First-principles data

formula; space group; functional; mean distance from the Tl site to its 6 nearest neighbours [Å]
Tl4HClBr2; P2/m; PBEsol; 3.126